monoclinic ZnCu2GeTeSe3 (Cm, No. 8) | DFT (r2SCAN) | heat of formation: -0.37 eV atom⁻¹
orthorhombic WAlSe4 (Cmmm, No. 65) | SevenNet-l3i5 (machine-learned potential) | heat of formation: -0.31 eV atom⁻¹
tetragonal ZrTi2ZnIn2 (I4/mmm, No. 139) | BEEF-vdW | heat of formation: -0.16 eV atom⁻¹
rhombohedral RaPdBr6 (R-3m, No. 166) | hybrid DFT (HSE06) | heat of formation: -1.10 eV atom⁻¹
HgSnSTe (C2/m) | DFT (PBEsol) | heat of formation: -0.20 eV atom⁻¹
rhombohedral HgGa4As4Se (R3m, No. 160) | DFT (r2SCAN) | heat of formation: -0.41 eV atom⁻¹
monoclinic Zr2NbCN (C2, No. 5) | MACE-MPA-0 (machine-learned potential) | heat of formation: -0.99 eV atom⁻¹
tetragonal MgV2Rh3 (P4/mmm, No. 123) | DFT (PBEsol) | heat of formation: -0.40 eV atom⁻¹
CaGaP (P4/nmm) | r2SCAN+rVV10 | heat of formation: -0.83 eV atom⁻¹
orthorhombic palladium monogermanide | DFT (PBEsol) | heat of formation: -0.51 eV atom⁻¹
Ga2PSb (Pmc21) | PET-OMat-S (machine-learned potential) | heat of formation: -0.23 eV atom⁻¹
hexagonal Ta2Ti3C2N3 (P-6m2, No. 187) | hybrid DFT (HSE06) | heat of formation: -0.97 eV atom⁻¹
cubic TaNi2 (Fd-3m, No. 227) | hybrid DFT (HSE06) | heat of formation: -0.06 eV atom⁻¹
B2 PtAl | MS1 | heat of formation: -1.06 eV atom⁻¹ [expt.: PtAl (P213): formation enthalpy -47.95 kcal/mol (298 K)]
cubic Mo6PtGa (Pm-3, No. 200) | DFT (PBEsol) | heat of formation: -0.17 eV atom⁻¹
monoclinic TaRh (P21/m, No. 11) | optB86b-vdW | heat of formation: -0.46 eV atom⁻¹
AuCu3In2 (Amm2) | DFT (PBEsol) | heat of formation: -0.02 eV atom⁻¹
monoclinic ordered Hg0.25Zn0.75Se0.25Te0.5S0.25 (Pm, No. 6) | PET-OMat-S (machine-learned potential) | heat of formation: -0.47 eV atom⁻¹
trigonal ReWSe2Te2 (P3m1, No. 156) | SCAN (remark: doubtful: it includes the strain energy of another functional's geometry) | heat of formation: -0.06 eV atom⁻¹
cubic ScRhNiCu (F-43m, No. 216) | hybrid DFT (HSE06) | heat of formation: -0.50 eV atom⁻¹
orthorhombic Pb2AlTaO6 (Pmm2, No. 25) | hybrid DFT (HSE06) | heat of formation: -2.27 eV atom⁻¹
orthorhombic Ba2MgS3 (Immm, No. 71) | DFT (PBEsol) | heat of formation: -1.78 eV atom⁻¹
orthorhombic ZnPt2In (Pmm2, No. 25) | DFT (PBEsol) | heat of formation: -0.43 eV atom⁻¹
orthorhombic CsAg2F3 (Immm, No. 71) | SevenNet-0+D3(BJ) (machine-learned potential) | heat of formation: -1.52 eV atom⁻¹